First-principles data

formula, case, method, remark, ¹⁷O quadrupole coupling C_Q (eQV_zz/h) [MHz]
amorphous phase of InGaZnO4 (270 K/ps quench), "O atom (bonded to 1 In, 1 Ga and 2 Zn; 3.80 Å from the defect) at interstitial H (charge -1; as a hydroxyl; nearest metals Ga at 2.6 Å, Zn at 2.6 Å, Ga at 2.7 Å, Zn at 2.7 Å and In at 3.0 Å)", HSE06 on r²SCAN geometries, "such values missed their lab check; a learned potential made the glass; it may ionize in a larger cell; metals trap two of the electrons, and in HSE06 such forms are almost never as stable as charge +1; includes a lasting rearrangement of the glass", 3.89